Calculated properties

formula & symmetry & method & remark & formation energy [eV/atom] \\
\hline
Zr2Pt2GaSb & I-42d & PBEsol & - & -1.02 \\
Ba$_{2}$Bi$_{2}$O$_{2}$STe$_{2}$ & C2/m & MS0 & doubtful: it includes the strain energy of another functional's geometry & -1.54 \\
PtRhRuV & Pmmm & r2SCAN+SOC & - & -0.41 \\
AgH2N & P-421m & r2SCAN+rVV10 & doubtful: it includes the strain energy of another functional's geometry & 0.16 \\
Ti3S2Te4 & P3m1 & LDA & doubtful: it includes the strain energy of another functional's geometry & -0.93 \\
CaSSe$_{2}$Zn$_{2}$ & I$\bar{4}$m2 & MS2 & doubtful: it includes the strain energy of another functional's geometry & -1.02 \\
IO$_{6}$RhSr & P312 & BLYP & - & -1.09 \\
Co$_{3}$TaZn$_{2}$ & P4/mmm & PET-OMat-S (machine-learned potential) & - & -0.12 \\
Pd$_{4}$V$_{3}$ & P6/mmm & vdW-DF-cx & - & -0.18 \\
Ba$_{2}$NbO$_{6}$Sn & Fm$\bar{3}$m & BEEF-vdW & - & -2.58 \\
LiIrTe2 & R-3m & LDA & doubtful: it includes the strain energy of another functional's geometry & -0.40 \\
AgLaMgSi$_{2}$ & I$\bar{4}$m2 & MACE-MPA-0 (machine-learned potential) & - & -0.51 \\
MnNi4Ga3 & R-3m & PET-OMat-S (machine-learned potential) & - & -0.33 \\
AlO$_{3}$PSr$_{3}$ & P6$_{3}$/mmc & SevenNet-0 (machine-learned potential) & - & -2.25 \\
Cr$_{2}$Pt & Fd$\bar{3}$m & LDA & - & -0.07 \\
CaMg$_{3}$N$_{4}$Rh$_{4}$ & I$\bar{4}$2m & TPSS & doubtful: it includes the strain energy of another functional's geometry & -0.26 \\
CuGaPdRu & Pmmm & LDA & doubtful: it includes the strain energy of another functional's geometry & -0.20 \\
In$_{2}$KSe$_{4}$Ta & I$\bar{4}$2m & WC & - & -0.64 \\
Ge$_{2}$Hf$_{2}$NiPt & P$\bar{4}$m2 & PBEsol & - & -0.87 \\
BaPbSSe & R3m & PET-OMAD-S (machine-learned potential) & - & -1.29 \\
Cs2NaAlBr6 & Fm-3m & LDA & - & -1.88 \\
V4MoAl & P4/mmm & HSE06 & - & -0.17 \\
Bi$_{3}$BrO$_{4}$ & P4/mmm & r2SCAN & - & -1.31 \\
ordered Ga$_{0.25}$Sc$_{0.25}$In$_{0.5}$N & Cm & r2SCAN & - & -0.49 \\